Calculated properties

Calculations on In₂Al₅As₇ (Cm, #8) with B3PW91 yield a theoretical largest spacing between adjacent energy levels near the Fermi level of 2.358 eV and a theoretical energy separation between the highest filled and lowest empty states of 2.358 eV.
Calculations on In2Ga3As2Sb3 (Cm) with HSE yield a theoretical largest spacing between adjacent energy levels near the Fermi level of 0.334 eV and a theoretical energy separation between the highest filled and lowest empty states of 0.334 eV.
With HSE, we obtain for a Fe dopant on a Co site (FeCo) in Sr₃CoC₃N₃ (P6₃/m, #176) (1 in 4) a theoretical largest spacing between adjacent energy levels near the Fermi level of 0.848 eV, a theoretical energy separation between the highest filled and lowest empty states of 0.464 eV, a M_tot per cell of 1 μB and a largest local spin magnetic moment μ_spin of 1.081 μB.
Calculations on the neutral Ar interstitial (Arᵢ) in Y₂H₂BrI₃ (P3m1, #156) (32-atom cell) with TASK yield a theoretical largest spacing between adjacent energy levels near the Fermi level of 4.096 eV and a theoretical energy separation between the highest filled and lowest empty states of 4.096 eV.
Calculations on a Cl dopant on an O site (ClO) in Fr₃OI (P6₃/mmc, #194) (1 in 6) with HSE yield a theoretical largest spacing between adjacent energy levels near the Fermi level of 2.169 eV and a theoretical energy separation between the highest filled and lowest empty states of 0.000 eV.
With DD-PBE0, we obtain for a F dopant on an O site (FO) (site 3 of 5) in ZnMoO₄ (C2/m, #12) (1 in 16) (remark: doubtful) a theoretical largest spacing between adjacent energy levels near the Fermi level of 2.940 eV. Measurements on undoped ZnMoO4 (wolframite, P2/c) find a band gap of 3.22 eV.
With GGA-PBEsol, we obtain for CsMg4As3 (P4/mmm) a theoretical largest spacing between adjacent energy levels near the Fermi level of 1.080 eV and a theoretical energy separation between the highest filled and lowest empty states of 1.080 eV.
Calculations on AgInSnTe4 (I-4) with B3PW91 yield a theoretical largest spacing between adjacent energy levels near the Fermi level of 1.712 eV and a theoretical energy separation between the highest filled and lowest empty states of 1.712 eV.